Task: estimate the HSE06 result for ordered Sn₀.₂Ge₀.₈O₂ in P1̄, triclinic.
Answer: net magnetization 0.00 Bohr magnetons per atom

Task: estimate the r2SCAN result for OsTcNb₂ in Fm3̄m, cubic.
Answer: ΔHf -0.34 eV/atom

Task: estimate the r2SCAN+rVV10 result for Sc2Ti2O7 in I-4.
Answer: net magnetization 0.00 Bohr magnetons per atom

Task: estimate the fully quasi-harmonic phonons in HSE06 (with r2SCAN's k-mesh correction) result for RhYO₃ in Pnma, orthorhombic.
Answer: HSE06 fully quasi-harmonic mean linear CTE at 300 K 7.2 ppm/°C

Q: What does r2SCAN give for a (112̄1) slab of Cu₃Pt₂Sm in P6/mmm, hexagonal?
A: The work function is 4.14 eV.

Q: What does the study of adsorption in BEEF-vdW (on RPBE's structures) give for the (110) surface of Y2Pd3Ga4 in Pbcn (slab: large)?
A: The BEEF-vdW ensemble uncertainty in the O adsorption energy is 0.39 eV, the BEEF-vdW ensemble spread in ΔE_ads(CO) is 0.31 eV and the BEEF-vdW ensemble spread of the difference between the O* and CO* binding energies is 0.34 eV.

Task: estimate the r2SCAN+rVV10 result for a (111) slab of AlLa₃Te₆ in Cmc2₁, orthorhombic.
Answer: surface energy γ 0.58 J m-2

Q: What does r2SCAN+rVV10 give for Bi2Ir2O7 in Fd-3m?
A: The ΔHf is -1.17 eV/atom.

Task: estimate the r2SCAN+U result for double perovskite MnMgLa₂O₆.
Answer: calculated band gap 2.96 eV

Task: estimate the r2SCAN result for InCa₃P₃ in Pnma, orthorhombic.
Answer: shear modulus G 33 GPa and modulus of elasticity in tension 82 GPa

Task: estimate the HSE06 result for GeSCl₂ in Pnna, orthorhombic.
Answer: calculated band gap 4.39 eV

Task: estimate the r2SCAN result for the (010) surface of Co6Al19 in C2/m (no spin).
Answer: work function 4.37 eV